DFT results

## beta-Ga2O3 in C2/m, Li on Ga's site, charge +1, at a 4-fold site of Ga, Cs symmetry
RPBE at r2SCAN's lattice results
remark: the ground state's spin is unsure
mean distance from Li to 3 O neighbours (for the defect's Li): 1.869 Å